DFT results

monoclinic MgAl3GeN5 [P2_1] | r2SCAN | heat of formation -1.3 eV per atom
LiGa3SnP4 [P3m1] | HSE06 | computed minimum vertical gap between the valence and conduction bands 2.28 eV
CuAsTeSe [Pnma] | HSE06 | computed bandgap 0.5 eV
trigonal Sc3Au3SnGe2 [P3m1] | SCAN | volume per atom 21 Å³/atom
monoclinic BeAlSiO3N [P2_1/m] | DD-r2SCANH | computed bandgap 8.2 eV
Ni6Si2B [P-62m] | r2SCAN | mass per unit volume 7.73 g cm⁻³ | decomposition energy (negative if stable) -16 meV atom⁻¹ | atomization energy per atom 5.29 eV per atom | total DOS at the Fermi energy 0.41 per eV per atom
rhombohedral NaGaGeAs2 [R3m], temperature: 300 | HSE06 | c-axis lattice thermal conductivity at 300 K from the Boltzmann transport equation with HSE06 1.36 W m⁻¹ K⁻¹
orthorhombic ScSbO4 (100) surface [P2_12_12] | r2SCAN | surface energy 1.5 J/m²